Q: What does PBE+D3(BJ) give for As substituting for Se (next to 3 Nb) in NbMoSe4 (space group P-6m2) (25% As) (remark: doubtful)?
A: The lattice constant c is 12.26 Å.

Task: estimate the DFT (r2SCAN) result for O_N in hexagonal H₄NF (space group P6₃mc, #186) (12.5% O doping) (remark: doubtful).
Answer: lattice constant c 7.143 Å